Simulation summary

With r2SCAN meta-GGA, we obtain for SrIn₂As₂ (P6₃/mmc, no. 194) a ΔH_f of -0.8 eV per atom.